Calculated properties

transition-state theory on ωB97M-V//r²SCAN+rVV10 run on non-crystalline HfO2 with 6.7 surface OH per nm², reaction O-H* + ZnEt2 → O-ZnEt* + C2H6 (first ligand exchange), 1.19 nm² surface cell (remark: r2SCAN+rVV10 missed its lab check on barriers; one patch of a glass that a learned potential made) finished: log10(k/s⁻¹) from the adsorbed state at 400 °C = 7.1
transition-state theory on RPBE//r²SCAN+rVV10 run on amorphous SiO2 with 1.4 free OH per nm², etch step (*O)2SiF2 + HF(g) + NH3(g) → (*O)SiF3 + *OH + NH3(g) (HF breaking the Si-O back bond, with NH3 as the proton's relay; once the site has reacted with 1 HF), at the Si that starts bonded to F at 1.58, F at 1.58, O at 1.59 and O at 1.61 Å, whose 1.59 Å bond breaks, 1.45 nm² cell (remark: r2SCAN+rVV10 missed its lab check on barriers; a barrierless path may exist; one patch of a glass that a learned potential made; one site of one small amorphous model; other bonds change too; the saddle may be that of another motion; the surface is metastable, as it has a lower form; this method's largest rise lies between other states) finished: log10 of the barrier-crossing rate constant in s⁻¹, from an intermediate, at 25 °C = 8.3, log10 of the barrier-crossing rate constant in s⁻¹, from an intermediate, at 250 °C = 10.9
transition-state theory on RPBE//r²SCAN+rVV10 run on otherwise adsorbate-free Si(001)-(2×1), reaction SiHCl2* → SiCl2* + H* (decomposition of an adsorbed fragment; the group's H moves to a surface Si atom that is three or more bonds from its site, and its Si atom bonds to a surface Si atom that is two bonds from its site) at the two atoms of one dimer (Si-SiHCl2 and Si-H), 2.36 nm² surface cell (remark: r2SCAN+rVV10 missed its lab check on barriers; a lower path may exist; the reference surface relaxed to a lower form) finished: common logarithm of the reaction rate constant over the barrier (s⁻¹) at T = 400 °C = 1.8, common logarithm of the reaction rate constant over the barrier (s⁻¹) at T = 600 °C = 4.3, common logarithm of the reaction rate constant over the barrier (s⁻¹) at T = 800 °C = 5.8, common logarithm of the reaction rate constant over the barrier (s⁻¹) at T = 1000 °C = 6.9
transition-state theory on RPBE//r²SCAN+rVV10 run on otherwise clean AlN(11-20) surface, reaction H2O(g) + H* → OH* + H2(g) (exchange with a surface group; the molecule's H atom bonds to the surface group's H atom, and the rest of the molecule stays on the surface) at a surface Al atom, 1.07 nm² supercell (remark: not checked against measurements; a lower path may exist; the saddle may be that of another motion) finished: log10(k/s⁻¹) from the adsorbed state at 1100 °C = 12.0
transition-state theory on HSE06-D3(BJ)//r²SCAN+rVV10 with a ωB97M-V cluster correction run on β-Si3N4(0001) functionalized with 6.0 NH2 and 6.0 NH per square nanometer, reaction N-H* + Mg(EtCp)2 → N-Mg(EtCp)* + EtCpH (first ligand exchange), 1.50 nm² supercell (remark: r2SCAN+rVV10 missed its lab check on barriers) finished: log10(k/s⁻¹) from the adsorbed state at 100 °C = -5.4, log10(k/s⁻¹) from the adsorbed state at 200 °C = -1.6, log10(k/s⁻¹) from the adsorbed state at 300 °C = 0.9, log10(k/s⁻¹) from the adsorbed state at 400 °C = 2.6
transition-state theory on r²SCAN+rVV10 run on (110) surface of germanium with every outermost atom terminated by a single hydrogen atom, etch step (*Ge)(*GeH)2GeH + HF(g) + H2O(g) → (*GeH)2GeHF + *GeH + H2O(g) (HF breaking the Ge-Ge back bond, with H2O as the proton's relay), 1.36 nm² surface cell (remark: this method missed its lab check on barriers) finished: log10(k/s⁻¹) for barrier crossing from the adsorbed state at 25 °C = -17.7, log10(k/s⁻¹) for barrier crossing from the adsorbed state at 250 °C = -5.9, log10(k/s⁻¹) for barrier crossing from the adsorbed state at 600 °C = 0.3
transition-state theory on HSE06-D3(BJ)//r²SCAN+rVV10 run on otherwise bare Si(001)-(2×1) with one Ge atom immediately beneath the site, reaction SiH2Cl* → SiH2* + Cl* (decomposition of an adsorbed fragment; the group's Cl moves to a surface Si atom that is three or more bonds from its site, and its Si atom bonds to a surface Si atom that is two bonds from its site) at the two atoms of one dimer (Si-SiH2Cl and Si-Cl), 2.36 nm² surface cell (remark: r2SCAN+rVV10 missed its lab check on barriers; a state with two lone dangling bonds may have a lower, spin-polarized form; the reference surface relaxed to a lower form) finished: common logarithm of the reaction rate constant over the barrier (s⁻¹) at T = 400 °C = 7.6
transition-state theory on r²SCAN+rVV10 run on amorphous HfF4 (a-HfF4), ligand transfer F* + HCOOH → HCOO* + HF, which hands HCOO to a top Hf atom (originally bonded to 6 F), 1.39 nm² surface cell (remark: this method missed its lab check on barriers; a lower path may exist; one site of one small amorphous model) finished: log10(k/s⁻¹) from the adsorbed state at 150 °C = -8.3, log10(k/s⁻¹) from the adsorbed state at 250 °C = -4.2, log10(k/s⁻¹) from the adsorbed state at 350 °C = -1.4
transition-state theory on RPBE//r²SCAN+rVV10 run on clean silicon (001) 2×1 surface under an equibiaxial in-plane strain of −3.0%, reaction Ga (second layer) + Si (top layer) → Ga (top layer) + Si (second layer) (direct exchange between the top two layers; the two bonded atoms swap places directly, with no adatom or vacancy to help), 2.22 nm² surface cell (remark: not checked against measurements; the reference surface relaxed to a lower form) finished: common logarithm of the reaction rate constant over the barrier (s⁻¹) at T = 400 °C = 8.5, common logarithm of the reaction rate constant over the barrier (s⁻¹) at T = 600 °C = 9.6, common logarithm of the reaction rate constant over the barrier (s⁻¹) at T = 800 °C = 10.3, common logarithm of the reaction rate constant over the barrier (s⁻¹) at T = 1000 °C = 10.8
transition-state theory on rev-vdW-DF2//r²SCAN+rVV10 run on otherwise clean GaP(110) surface, reaction AsHC(CH3)3* → AsH* + H* + CH2C(CH3)2(g) (β-hydride elimination; the group's β H atom goes to a surface P atom that is bonded to its site) at two bonded surface atoms (Ga-AsHC(CH3)3 and P-H), 1.25 nm² surface cell (remark: not checked against measurements; a lower path may exist) finished: common logarithm of the reaction rate constant over the barrier (s⁻¹) at T = 400 °C = -1.9, common logarithm of the reaction rate constant over the barrier (s⁻¹) at T = 550 °C = 1.2, common logarithm of the reaction rate constant over the barrier (s⁻¹) at T = 700 °C = 3.3
transition-state theory on r²SCAN+rVV10 run on hydroxylated anatase TiO2(001), with 4.7 terminal OH per nm², reaction O-Ti(OtBu)3* + H2O → O-Ti(OH)(OtBu)2* + tBuOH (co-reactant's ligand exchange; following O-H* + Ti(OtBu)4 → O-Ti(OtBu)3* + tBuOH; the grafted Ti is bonded to one O and one OH of the surface), 1.28 nm² cell (remark: this method missed its lab check on barriers; the products lie above the transition state) finished: log10(k/s⁻¹) from the adsorbed state at 300 °C = 9.5, log10(k/s⁻¹) from the adsorbed state at 400 °C = 10.0